compound  space group  method  m_e* [mₑ]
CsKF2  P4/mmm  revPBE  0.49